Compound & Space group & System & Method & Remark & Result \\
\hline
Sn$_{6}$CGe$_{5}$ & P1, triclinic & - & AM05 & - & density of states within about 0.4 eV of the Fermi level 0.195 states/eV per atom \\
Ti$_{3}$SiC (001) surface & Pnma, orthorhombic & 11.8 Å thick & r²SCAN & - & work function 4.0 eV \\
TlSe-type In$_{0.5}$Ga$_{0.5}$Te & I4/mcm, tetragonal & point defect $\mathrm{Pb_{In}}$, on 1 of 8 sublattice sites & r²SCAN & - & lattice constant a 8.561 Å; lattice constant c 6.737 Å; mean distance from the doped site to its 10 nearest neighbours 3.559 Å; change in volume per atom -0.313 % \\
HfP$_{2}$O$_{6}$F$_{2}$ & P$\bar{3}$m1, trigonal & freestanding sheet, 1-layer & SevenNet-l3i5+D3(BJ) (machine-learned potential) & - & energy of formation -2.8 eV per atom \\
ordered Sb$_{2}$SSe$_{0.5}$Te$_{1.5}$ & Cm, monoclinic & freestanding sheet, layer count 3 & r2SCAN+D3(BJ) & - & mean distance to the nearest neighbour 2.792 Å; height between the outermost atoms 27.07 Å; mean spacing of the layers 9.948 Å \\
BaSe$_{2}$S (100) surface & P$\bar{4}$2$_{1}$m, tetragonal & 3.5 Å thick & HSE & - & computed smallest direct gap 1.702 eV \\
InAl$_{5}$N$_{5}$P & P3m1, trigonal & point defect $\mathrm{P_{Al}}$ (q = 0) (site 5 of 5), 48-atom cell, chemical potentials of the pure elements & HSE & doubtful: it includes the strain energy of another functional's geometry & defect formation energy 5.4 eV \\
Ga$_{3}$NAsSb (100) surface & Imm2, orthorhombic & 11.2 Å thick & LDA & doubtful: it includes the strain energy of another functional's geometry & surface energy 0.4 J/m² \\
ordered PbS$_{0.9}$Se$_{0.1}$ & C2/m, monoclinic & point defect $\mathrm{V_{S}}$ (q = 0) (site 3 of 5), simulation box of 40 atoms & HSE & - & computed widest gap near the Fermi level 0.487 eV; computed gap between filled and empty levels 0.487 eV \\
PbZnSeTe & P3m1 & sheet, 1 layer & r2SCAN+D3(BJ) & - & cleavage energy 0.3 J/m² \\
SrIrNiZn (11$\bar{2}$0) surface & R3m, rhombohedral & 4.2 Å thick & HSE & doubtful: it includes the strain energy of another functional's geometry & surface energy 1.2 J/m² \\
YRh$_{5}$SnP$_{2}$ & P4/mmm, tetragonal & point defect $\mathrm{Si_{Sn}}$, on 1 of 4 sublattice sites & r²SCAN & - & lattice constant a 3.995 Å; lattice constant c 8.563 Å; mean distance from the doped site to its 12 nearest neighbours 2.766 Å; change in volume per atom -1.347 % \\
MgZr$_{2}$In (100) surface & I4/mmm, tetragonal & 6.5 Å thick & HSE & doubtful: it includes the strain energy of another functional's geometry & surface energy 1.5 J/m² \\
WMo5C3 & Cm & neutral Mo vacancy (site 4 of 5), 36-atom cell & GGA-PBEsol & - & density of states within about 0.4 eV of the Fermi level 0.490 states/eV per atom \\
Ta$_{2}$VO$_{6}$ (100) surface & P4$_{2}$/mnm, tetragonal & 7.1 Å thick & HSE & not the ground state & ionization potential 5.3 eV \\
ordered MgHfSb$_{0.75}$As$_{0.25}$ & Amm2, orthorhombic & - & HSE & - & computed band gap 0.0 eV \\
W2SnS4Se2 & P1 & Te substituting for S (site 4 of 4), 1 in 16 & DD-r2SCANH & - & computed widest gap near the Fermi level 0.657 eV; computed gap between filled and empty levels 0.657 eV \\
AgHgSBr & Pmma, orthorhombic & point defect $\mathrm{Te_{S}}$, on 1 of 8 sublattice sites & HISS+SOC & - & computed widest gap near the Fermi level 2.724 eV; computed gap between filled and empty levels 2.724 eV \\
BaSr$_{2}$FeSn$_{2}$O$_{9}$ & P$\bar{3}$m1, trigonal & - & MS-PBEl & - & density of states within about 0.4 eV of the Fermi level 0.165 states/eV per atom; spin polarisation near the Fermi level -20.66 %; largest spin moment on one atom 2.543 μB \\
Mg$_{2}$PdGa$_{8}$ & Cmmm, orthorhombic & point defect $\mathrm{In_{Ga}}$ (site 1 of 3), on 1 of 24 sublattice sites & GGA-PBEsol & - & lattice constant a 5.972 Å; lattice constant b 5.957 Å; lattice constant c 11.06 Å; mean distance from the doped site to its 12 nearest neighbours 3.071 Å; change in volume per atom 1.745 % \\
spinel Ni$_{2}$GeO$_{4}$ & - & point defect $\mathrm{Zr_{Ni}}$, on 1 of 8 sublattice sites & HSE & doubtful: it includes the strain energy of another functional's geometry & substitution energy -0.7 eV \\
corundum-type V2O3 & R-3c & Cl substituting for O, 1 in 24 & HSE & doubtful: the result may owe much to the strain of another method's geometry & density of states within about 0.4 eV of the Fermi level 0.054 states/eV per atom \\
Br6 Cs2 U1 & Fm-3m & V_Cs^× defect, cell size N_atoms = 36 & HSE & - & computed gap between filled and empty levels 1.040 eV; net spin moment of the cell 7 μB; largest spin moment on one atom 1.856 μB \\
Ir$_{2}$Co$_{5}$Ni$_{3}$ & Cm, monoclinic & point defect $\mathrm{V_{Ni}}$ (q = 0) (site 2 of 3), simulation box of 30 atoms & r²SCAN & - & density of states within about 0.4 eV of the Fermi level 0.947 states/eV per atom; spin polarisation near the Fermi level -48.13 %; net spin moment of the cell 37.75 μB; largest spin moment on one atom 2.060 μB \\
LaRhSb$_{2}$ & C2/m, monoclinic & point defect $\mathrm{Ni_{Rh}}$, on 1 of 8 sublattice sites & SCAN+rVV10 & doubtful: it includes the strain energy of another functional's geometry & substitution energy 0.3 eV \\
Ru3Co2Rh3 & Pmm2 & - & BEEF-vdW & - & net moment 0.4 μB per atom \\
RhCo4Ga5 & P4/mmm & (110) surface, 6.1 Å film & HSE & doubtful: it includes the strain energy of another functional's geometry & surface energy 1.0 J/m² \\
Pd$_{2}$AgSn$_{4}$ (10$\bar{1}$1) surface & R$\bar{3}$m, rhombohedral & 3.7 Å thick & HSE & doubtful: it includes the strain energy of another functional's geometry & surface energy 0.7 J/m² \\
KNaPdS$_{2}$ & Cmc2$_{1}$, orthorhombic & - & PET-OMat-S (machine-learned potential) & - & lowest optical phonon at the zone centre (negative if imaginary) 48.28 cm⁻¹ \\
PbN2S2 & P2_12_12_1 & - & B1WC & - & computed widest gap near the Fermi level 1.911 eV; computed gap between filled and empty levels 1.911 eV \\
Si$_{3}$CGe$_{2}$ & C222$_{1}$, orthorhombic & point defect $\mathrm{V_{Si}}$ (q = 0) (next to 1 C), simulation box of 24 atoms & HSE & - & computed gap between filled and empty levels 0.000 eV \\
Ba$_{2}$Cu$_{3}$O$_{5}$ (100) surface & Cmmm, orthorhombic & 7.9 Å thick & r²SCAN & - & mean distance to the nearest neighbour 2.005 Å; distance between the film's outermost nuclei 6.424 Å; shortest distance between two atoms 1.796 Å \\